Computed values

[PBEsol on r2SCAN geometries] amorphous HfO2 (6.7 OH per nm²) after substitution of Cl for OH at 3.3 per nm², recoil ejection of HfCl from the surface, outward-normal kick to the whole HfCl group incl. shared ligands, 5 Hf-O, 1 Hf-Cl and 1 Cl-Hf bonds to the surface, Hf 3.39 Å below the highest atom, 1.19 nm² cell, 0 K (remark: not checked against measurements; a learned potential made the glass): frozen-atom removal energy (to take neutral HfCl far away with every atom frozen) = 20.80 eV